crystal	space group	system	theory	remark	surface energy [J/m2]
(11-20) Nb3VGa2C2 surface	P3m1	7.7 Å film	HSE06	doubtful: it includes the strain energy of another functional's geometry	2.66
(010) Cd3ZnSe3Te surface	Cm	6.4 Å film	PET-OMat-S (machine-learned potential)	-	0.21
(11-20) Mn4NiAuN2 surface	P-6m2	4.2 Å film	PBEsol	doubtful	1.97
Ti2Nb	I4/mmm	(001) surface, 17.5 Å film	HISS	doubtful: it includes the strain energy of another functional's geometry	1.71
Ni4CuAl3	P4/mmm	(110) surface, 10.2 Å film	PET-OMat-S (machine-learned potential)	-	1.62
(100) Co4Pt4Ni surface	I4/mmm	7.9 Å film	EAM (force field)	-	2.82
(110) Fe4PdNi5 surface	Pmmm	8.2 Å film	LDA	doubtful: it includes the strain energy of another functional's geometry	2.78
(11-20) TaRuGe surface	P-6m2	4.3 Å film	r2SCAN	-	2.10